According to HISS, a Zn vacancy with added 2 H near the interface of amorphous Al2O3 on ZnO(11-20) (2.3 Å from interface 1 on the ZnO side) (remark: one site in one model; the same calculation in HSE06 missed its lab check) has an Et − Ev (+2/0), ZnO of 1.25 eV.